Computed values

bare (110) face of tungsten, MoF6 adsorbed on a full inhibitor layer of butanal (bound by butanal → C4H7O* + ½ H2; 4.0 per nm²), less one molecule per cell,, 1.48 nm² cell
functional: transition-state theory on r2SCAN+rVV10
remark: not checked against measurements; with estimated vibrations
molecular desorption activation energy from the local Arrhenius slope at 400 °C: 3.37 eV
log10 of the pre-exponential factor for molecular desorption in s⁻¹ at 400 °C: 16.6
log10[k_des,mol (s⁻¹)] at 250 °C: -15.9
log10[k_des,mol (s⁻¹)] at 400 °C: -8.6
log10[k_des,mol (s⁻¹)] at 550 °C: -4.1

amorphous HfO2 with 6.7 OH per nm², (cyclopentadienyl)trimethoxohafnium adsorbed on a full inhibitor layer of butanethiol (bound by BuSH + OH* → C4H9S* + H2O; 3.3 per nm²), 1.19 nm² cell
functional: transition-state theory on ωB97M-V//r2SCAN+rVV10
remark: not checked against measurements; one patch of a glass that a learned potential made; with estimated vibrations
molecular desorption activation energy from the local Arrhenius slope at 250 °C: 0.72 eV
log10[k_des,mol (s⁻¹)] at 150 °C: 9.7
log10[k_des,mol (s⁻¹)] at 250 °C: 11.4
log10[k_des,mol (s⁻¹)] at 350 °C: 12.5